Computed values

Formula & Symmetry & System & Functional & Remark & Result \\
\hline
clean (110) surface of molybdenum & - & C atom (bonded to H and 2 C, and to Mo of the surface; C-C 1.43 to 1.46 Å, C-surface Mo 2.25 Å; one of 2 alike) of intact adsorbed benzotriazole, coverage 0.89 per nm² & r2SCAN ΔSCF on r2SCAN+rVV10 geometries & not checked against measurements & core-level C 1s binding-energy shift (relative to C bonded to H and 2 C in gaseous benzotriazole, 1.38 and 1.41 Å from its heavy neighbours, after adding the adsorbate-free surface's work function) -1.70 eV; initial-state part of the C 1s shift (relative to C bonded to H and 2 C in gaseous benzotriazole, 1.38 and 1.41 Å from its heavy neighbours, after adding the adsorbate-free surface's work function) 1.06 eV; final-state (screening) part of the C 1s shift (relative to C bonded to H and 2 C in gaseous benzotriazole, 1.38 and 1.41 Å from its heavy neighbours, after adding the adsorbate-free surface's work function) -2.76 eV \\
clean (110) surface of tungsten & - & C atom (bonded to 3 H and C; one of 3 alike) of intact adsorbed (2,4-dimethylpentadienyl)(ethylcyclopentadienyl)ruthenium, coverage 0.88 per nm² & r2SCAN ΔSCF on r2SCAN+rVV10 geometries & not checked against measurements; partly dissociated, with a bond stretched by over 18% & core-level C 1s binding-energy shift (relative to C bonded to 3 H and C in gaseous Ru(EtCp)(dmpd), 1.50 Å from its heavy neighbour, after adding the adsorbate-free surface's work function) -0.30 eV; initial-state part of the C 1s shift (relative to C bonded to 3 H and C in gaseous Ru(EtCp)(dmpd), 1.50 Å from its heavy neighbour, after adding the adsorbate-free surface's work function) 1.65 eV; final-state (screening) part of the C 1s shift (relative to C bonded to 3 H and C in gaseous Ru(EtCp)(dmpd), 1.50 Å from its heavy neighbour, after adding the adsorbate-free surface's work function) -1.95 eV \\
a-HfO2 (6.7 OH/nm²) & - & C atom (bonded to 3 H and Al; C-Al 1.96 Å) of intact adsorbed AlMe3, coverage 0.84 per nm² & r2SCAN ΔSCF on r2SCAN+rVV10 geometries & not checked against measurements; one small patch, and a learned potential made the glass; a bond of the surface opens & chemical shift of the carbon 1s binding energy relative to carbon bound to 3 H and Al in vapour-phase trimethylaluminium -1.71 eV; C 1s core-level shift in the initial-state approximation, referenced to C bonded to 3 H and Al in gaseous Al(CH3)3 -0.96 eV; final-state (screening) part of the C 1s shift (relative to C bonded to 3 H and Al in gaseous AlMe3) -0.75 eV \\
clean α-Al2O3(0001) & - & C atom (in C3H9Si; bonded to 3 H and Si; C-Si 1.90 Å) of the adsorbed product of the step SiMe3Cl → SiMe3* + Cl*, coverage 0.73 per nm² & PBEsol ΔSCF on r2SCAN+rVV10 geometries & not checked against measurements; the product may have lower forms & C 1s photoelectron line shift in binding energy, with C coordinated to 3 H and one Si in TMCS vapor set to zero -0.65 eV \\
(2×2)-O/Ru(0001) (0.25 ML, hcp hollow) & - & C atom (bonded to H, 2 C and Ru; one of 9 alike) of intact adsorbed RuCp2, coverage 0.99 per nm² & PBEsol ΔSCF on r2SCAN+rVV10 geometries & not checked against measurements; the hole is probably overscreened in this small cell; a charge-transfer final state, so the main line may lie higher & C 1s XPS chemical shift vs. C bonded to H, 2 C and Ru in RuCp2 vapor with the work function of the adsorbate-free surface added -0.02 eV \\
bare (100) face of TiN & - & C atom (bonded to 2 H, C and S) of intact adsorbed EtSH, coverage 0.86 per nm² & r2SCAN ΔSCF on r2SCAN+rVV10 geometries & not checked against measurements; the hole is probably overscreened in this small cell & core-level C 1s binding-energy shift (relative to C bonded to 2 H, C and S in gaseous EtSH, after adding the adsorbate-free surface's work function) -2.28 eV; final-state (screening) part of the C 1s shift (relative to C bonded to 2 H, C and S in gaseous EtSH, after adding the adsorbate-free surface's work function) -2.74 eV \\
SiO2(101) (α-cristobalite, single SiOH: 4.9 nm⁻²) & - & C atom (in C4H12NSi; bonded to 3 H and C; one of 3 alike) of the adsorbed product of the step O-H* + SiH2(NHtBu)2 → O-SiH2(NHtBu)* + tBuNH2, coverage 0.61 per nm² & PBEsol ΔSCF on r2SCAN+rVV10 geometries & not checked against measurements; the product may have lower forms & core-level C 1s binding-energy shift (relative to C bonded to 3 H and C in gaseous SiH2(NHtBu)2) 0.11 eV \\
clean (111) surface of rhodium & - & C atom (bonded to F and 2 C, and to Rh of the surface; one of 2 alike) of intact adsorbed hexafluorobutadiene, coverage 1.01 per nm² & PBEsol ΔSCF on r2SCAN+rVV10 geometries & not checked against measurements & core-level C 1s binding-energy shift (relative to C bonded to 2 C and F in gaseous C4F6, after adding the adsorbate-free surface's work function) -3.32 eV \\
surface-hydroxylated m-ZrO2(-111) (4.5 OH_br/nm²) & - & C atom (in C9H24N3Zr; bonded to 3 H and C; one of 3 alike) of the adsorbed product of the step O-H* + Zr(NEtMe)4 → O-Zr(NEtMe)3* + HNEtMe, coverage 0.75 per nm² & PBEsol ΔSCF on r2SCAN+rVV10 geometries & not checked against measurements; the product may have lower forms & core-level C 1s binding-energy shift (relative to C bonded to 3 H and C in gaseous Zr(NEtMe)4) -0.87 eV \\
diamond cubic Si & Fd-3m & pair made of substitutional tellurium and interstitial carbon, charge +2, atom: C with 4 Si at 1.80 to 1.95 Å, part of the defect & r2SCAN ΔSCF & such values missed their lab check; one k-point can split like atoms by about 0.3 eV & C 1s core-level shift with respect to C_Si in the 0 charge state -0.48 eV; initial-state component of the C 1s XPS chemical shift, referenced to carbon substituting for silicon in the 0 charge state -0.54 eV; C 1s XPS shift due to final-state effects (referenced to carbon substituting for silicon in the 0 charge state) 0.06 eV \\
4H-SiC & - & sulfur at the carbon position, 4H polytype, charge +2, on the C site with 4 Si at 1.88 to 1.90 Å, atom: C with 4 Si at 1.83 to 1.91 Å, 3.1 Å from the defect & HSE06 ΔSCF on r2SCAN geometries & such values missed their lab check & carbon 1s core-electron binding energy minus its value at the same site in the defect-free lattice 0.95 eV; C 1s core-level shift with respect to the site-averaged pristine bulk value 0.92 eV \\
clean (0001) surface of cobalt & - & C atom (bonded to H and 2 C, and to Co of the surface; C-C 1.43 to 1.44 Å, C-surface Co 2.39 Å) of intact adsorbed aniline, coverage 1.19 per nm² & r2SCAN ΔSCF on r2SCAN+rVV10 geometries & not checked against measurements & ΔBE(C 1s) vs. C bonded to H and 2 C in C6H5NH2(g) (heavy-neighbor distances 1.39 and 1.39 Å, adsorbate-free surface work function added) -0.30 eV; initial-state part of the C 1s shift (relative to C bonded to H and 2 C in gaseous aniline, 1.39 and 1.39 Å from its heavy neighbours, after adding the adsorbate-free surface's work function) 2.70 eV; final-state (screening) part of the C 1s shift (relative to C bonded to H and 2 C in gaseous aniline, 1.39 and 1.39 Å from its heavy neighbours, after adding the adsorbate-free surface's work function) -3.00 eV \\
bare (110) face of RuAl & - & C atom (in C14H17Ru; bonded to 2 C and Ru, and to Ru of the surface) of reacted Ru(EtCp)2 (split into C14H17Ru (on Al and Ru) and H (on Ru)), coverage 1.00 per nm² & r2SCAN ΔSCF on r2SCAN+rVV10 geometries & not checked against measurements; other products may be lower & shift in carbon 1s binding energy from that of carbon bonded to H, 2 C and Ru in gaseous bis(ethylcyclopentadienyl)ruthenium, 1.43, 1.43 and 2.18 Å from its non-hydrogen neighbors, once the adsorbate-free surface's work function is added -0.77 eV; initial-state part of the C 1s shift (relative to C bonded to H, 2 C and Ru in gaseous Ru(EtCp)2, 1.43, 1.43 and 2.18 Å from its heavy neighbours, after adding the adsorbate-free surface's work function) 1.85 eV; final-state (screening) part of the C 1s shift (relative to C bonded to H, 2 C and Ru in gaseous Ru(EtCp)2, 1.43, 1.43 and 2.18 Å from its heavy neighbours, after adding the adsorbate-free surface's work function) -2.62 eV \\
NH2/NH-terminated β-Si3N4(0001) with 6.0 NH2 nm⁻² and 6.0 NH nm⁻² & - & C atom (in C2H10HfN3; bonded to 3 H and N; one of 2 alike) of the adsorbed product of the step N-Hf(NH2)(NMe2)2* + NH3 → N-Hf(NH2)2(NMe2)* + HNMe2 (earlier: Hf(NMe2)4 binds at N-H and loses NMe2 as HNMe2, then NH3 replaces the grafted group's NMe2 with NH2, releasing HNMe2), coverage 0.67 per nm² & HSE06 ΔSCF on r2SCAN+rVV10 geometries & not checked against measurements; the product may have lower forms & C 1s binding energy shift relative to C bonded to 3 H and one N in gas-phase TDMAH -1.87 eV \\
bare (110) face of NiAl & - & C atom (bonded to O and S, and to 2 Ni of the surface) of intact adsorbed COS, coverage 1.08 per nm² & RPBE ΔSCF on r2SCAN+rVV10 geometries & not checked against measurements; at best metastable, as a reacted form is lower & C 1s CLS with the bare substrate's work function added, vs. gaseous COS (C site bonded to O and S) -4.97 eV \\
clean amorphous InGaZnO4 surface & - & C atom (in CH3; bonded to 3 H, and to In of the surface) of reacted ZnMe2 (split into CH3Zn (on O) and CH3 (on In)), coverage 0.86 per nm² & PBEsol ΔSCF on r2SCAN+rVV10 geometries & not checked against measurements; one small patch, and a learned potential made the glass; other products may be lower & core-level C 1s binding-energy shift (relative to C bonded to 3 H and Zn in gaseous ZnMe2) -0.01 eV \\
pristine (010) facet of Pnma NiSi (smallest lattice constant b) & - & C atom (bonded to H, N and C) of intact adsorbed pyridine, coverage 0.89 per nm² & PBEsol ΔSCF on r2SCAN+rVV10 geometries & not checked against measurements; the thin slab distorts; the surface is metastable, as it has a lower form & core-level C 1s binding-energy shift (relative to C bonded to H, N and C in gaseous pyridine, after adding the adsorbate-free surface's work function) -1.59 eV \\
C & Fd-3m & Al on C's site next to O on C's site, charge -1, atom: C with 3 C at 1.48 to 1.55 Å and 1 Al at 2.23 Å, 2.2 Å from the defect & PBEsol ΔSCF on r2SCAN geometries & such values missed their lab check & change in carbon 1s binding energy from its perfect-crystal value -3.52 eV \\
bare CoSi2(111), ending in a Si-Co-Si trilayer & - & C atom (in C4F5; bonded to 2 C, and to Co of the surface) of reacted hexafluorobutadiene (split into C4F5 (on Co and Si) and F (on Si)), coverage 0.91 per nm² & PBEsol ΔSCF on r2SCAN+rVV10 geometries & not checked against measurements; other products may be lower & core-level C 1s binding-energy shift (relative to C bonded to 2 C and F in gaseous C4F6, after adding the adsorbate-free surface's work function) -5.54 eV \\
SiO2/4H-SiC (polar faces, model 3) & - & C atom (bonded to 4 Si at 1.88 to 2.02 Å; 2.0 Å from the defect's centre; 1.2 Å into the 4H-SiC from the interface at the Si face (0001) of 4H-SiC) at a Si dangling bond (backed by three C) (charge -1; 0.4 Å into the 4H-SiC from the interface at the Si face (0001) of 4H-SiC) in a stack & HSE06 ΔSCF & atoms' shifts narrowly missed their lab check; one small model of the interface & XPS binding-energy shift of C 1s from the same atom's defect-free value -1.00 eV \\